Q: What does PBEsol give for CrNb2Hf2N5 [#160] (-4.5% (0001) biaxial strain, out-of-plane dimension fixed)?
A: The nearest-neighbor distance averaged over all atoms is 2.102 angstrom, the shortest Hf nearest-neighbour distance is 2.140 angstrom and the d_max from Hf to its first coordination shell is 2.146 angstrom.